Simulation summary

At the self-consistent phonons (a learned potential corrected by r²SCAN, on DFT's structure as the potential relaxed it when warm) level, yttrium aluminum sulfide (Y₄AlS₃) (space group Pm3̄m) (temperature: 300) shows a lowest static frequency in the superlattice at 300 K by SCPH in a potential corrected to r2SCAN of 58 cm⁻¹, a static frequency of the softest mode that doubles the cell at 300 K by SCPH in a potential corrected to r2SCAN of 74 cm⁻¹, a static frequency of the lowest optical mode at Γ at 300 K by SCPH in a potential corrected to r2SCAN of 95 cm⁻¹, an anharmonicity σ, with zero-point motion, at 300 K by SCPH in a potential corrected to r2SCAN of 0.17, a volume at 300 K by SCPH in a potential corrected to r2SCAN of 22.93 Å³ per atom and a vibrational free energy at 300 K by SCPH in a potential corrected to r2SCAN of -9.1 meV per atom. According to self-consistent phonons (a learned potential corrected by r²SCAN+rVV10, on DFT's structure as the potential relaxed it when warm), sodium strontium copper antimonide (NaSrCu₂Sb₂) (space group P3̄m1) (temperature: 300) has a lowest static frequency in the superlattice at 300 K by SCPH in a potential corrected to r2SCAN of 27 cm⁻¹, a static frequency of the softest mode that doubles the cell at 300 K by SCPH in a potential corrected to r2SCAN of 27 cm⁻¹, a static frequency of the lowest optical mode at Γ at 300 K by SCPH in a potential corrected to r2SCAN of 54 cm⁻¹, an anharmonicity σ, with zero-point motion, at 300 K by SCPH in a potential corrected to r2SCAN of 0.24, a volume at 300 K by SCPH in a potential corrected to r2SCAN of 25.09 Å³ per atom and a vibrational free energy at 300 K by SCPH in a potential corrected to r2SCAN of -47.1 meV per atom. At the self-consistent phonons (a learned potential corrected by r²SCAN+rVV10, on DFT's structure as the potential relaxed it when warm) level, ternary skutterudite Ge₃Ir₂Se₃ (temperature: 300) shows a lowest static frequency in the superlattice at 300 K by SCPH in a potential corrected to r2SCAN of 50 cm⁻¹, a static frequency of the softest mode that doubles the cell at 300 K by SCPH in a potential corrected to r2SCAN of 50 cm⁻¹, a static frequency of the lowest optical mode at Γ at 300 K by SCPH in a potential corrected to r2SCAN of 72 cm⁻¹, an anharmonicity σ at 300 K by SCPH in a potential corrected to r2SCAN+rVV10 of 0.16, a volume at 300 K by SCPH in a potential corrected to r2SCAN of 19.88 Å³ per atom and a vibrational free energy at 300 K by SCPH in a potential corrected to r2SCAN of -12.4 meV per atom. According to self-consistent phonons (a learned potential corrected by r²SCAN+rVV10, on DFT's structure as the potential relaxed it when warm), Al₂HgSiAs₄ (space group I4̄) (temperature: 300) has a lowest static frequency in the superlattice at 300 K by SCPH in a potential corrected to r2SCAN of 32 cm⁻¹, a static frequency of the softest mode that doubles the cell at 300 K by SCPH in a potential corrected to r2SCAN of 35 cm⁻¹, a static frequency of the lowest optical mode at Γ at 300 K by SCPH in a potential corrected to r2SCAN of 51 cm⁻¹, a static frequency of the lowest optical mode at Γ, if it's polar, at 300 K by SCPH in a potential corrected to r2SCAN of 51 cm⁻¹, an anharmonicity σ at 300 K by SCPH in a potential corrected to r2SCAN+rVV10 of 0.20 and a volume at 300 K by SCPH in a potential corrected to r2SCAN of 23.34 Å³ per atom.